{"compound": "LaScO₃", "space_group": "P2/m", "method": "rev-vdW-DF2", "electron effective mass m* [m_e]": 1.32}